Computed values

formula & system & functional & remark & AIM charge of the reacting N atom in the transition structure [e] & AIM charge of the reacting Al atom in the transition structure [e] & AIM charge of the reacting P atom in the transition structure [e] & AIM charge of the reacting H atom in the transition structure [e] \\
\hline
clean AlN(11-20) & reaction PH3(g) → PH2* + H* (dissociative adsorption; PH2 goes to the Al atom and H to the N atom) at two bonded surface atoms (bare Al and bare N), 1.07 nm² cell & r2SCAN+rVV10 & charges from the smooth valence density & -2.20 & 2.37 & 0.51 & 0.20 \\